HSE06 hybrid DFT predicts that Na2Nb2Si3O12 [C2/c] has a computed VBM–CBM gap of 4.85 eV.
HSE06 hybrid DFT predicts that OsAsP [#19] has a computed VBM–CBM gap of 1.32 eV.
HSE06 hybrid DFT gives In2Cu2Tl3Li3S10 [#5] a computed VBM–CBM gap of 1.23 eV.
HSE06 hybrid DFT gives Ti3B8O6N8 [#143] a computed VBM–CBM gap of 1.84 eV.
GW (G₀W₀@r²SCAN) predicts that Cs2TcO3F3 [P63mc] (start: r²SCAN) has a computed VBM–CBM gap of 6.19 eV.
HSE06 hybrid DFT predicts that SnV2Br6 [P-31c] has a computed VBM–CBM gap of 3.15 eV.
HSE06 hybrid DFT gives Ti3B16O6N16 [#147] a computed VBM–CBM gap of 1.89 eV.
HSE06 hybrid DFT gives Ru8Bi2BaO24 [#148] a computed VBM–CBM gap of 1.97 eV.
r²SCAN+rVV10 gives SnGe4Si3 [#215] a computed VBM–CBM gap of 0.47 eV.
Experiment gives NiCuO2 (phase not stated) a band gap of 2.4 eV (sol-gel film, grain size 115 nm). r²SCAN+U+rVV10 predicts that NiCuO2 [#12] has a computed VBM–CBM gap of 1.50 eV.
HSE06 hybrid DFT gives AlCdCuS3 [#8] a computed VBM–CBM gap of 1.93 eV.
HSEsol predicts that Ag4Zn7Al4SnTe16 [P1] (no spin) has a computed VBM–CBM gap of 1.06 eV.
r²SCAN+rVV10 gives VTi2O6 [#12] a computed VBM–CBM gap of 0.68 eV.
HSE06 hybrid DFT gives InAg3F6 [#148] a computed VBM–CBM gap of 2.70 eV.
HSE06 hybrid DFT predicts that V5Ag8Na2Rb3Cs2O20 [#121] has a computed VBM–CBM gap of 2.97 eV.
r²SCAN+rVV10 predicts that Sc2CuAgO4 [#166] has a computed VBM–CBM gap of 2.02 eV.
HSE06 hybrid DFT gives Ir7MnLa16O48 [#2] a computed VBM–CBM gap of 0.00 eV.
r2SCAN meta-GGA gives CoFe3 [#131] a computed VBM–CBM gap of 0.00 eV.
HSE06 hybrid DFT gives Bi5Y3O8I8 [#35] a computed VBM–CBM gap of 3.11 eV.
HSE06 hybrid DFT gives AgLiKSbS4 [#82] a computed VBM–CBM gap of 2.36 eV.
G0W0 with spin-orbit coupling predicts that HfMgSi2Te6 [#146] has a computed VBM–CBM gap of 1.78 eV.
r²SCAN+rVV10 gives Sn3O2Br2 [#63] a computed VBM–CBM gap of 1.85 eV.
HSE06 hybrid DFT gives In7SiCAs7S32 [#1] a computed VBM–CBM gap of 2.46 eV.
HSE06 hybrid DFT gives NbTa2Sn3Se3S3 [#173] a computed VBM–CBM gap of 0.00 eV.